1. FeCo4Al5 in P4/mmm, neutral Al vacancy (site 2 of 3), 40-atom cell: r²SCAN (remark: doubtful) density of states within about 0.4 eV of the Fermi level 0.403 states/eV per atom, spin polarisation near the Fermi level -16.84 %, net spin moment of the cell 7.876 μB, largest spin moment on one atom 2.455 μB